Calculations on Cl at the grain boundary of a Σ13 (431)[-111] symmetric tilt bicrystal of bcc Mo (interstitial solute, 3.95×10¹⁴ atoms/cm²) with r2SCAN yield a shortest Cl-Mo distance of 2.39 Å, a shortest Cl-Cl distance of 2.73 Å, a Bader charge of the Cl solute of -0.88 e and an expansion normal to the boundary, relative to the clean one of 0.46 Å.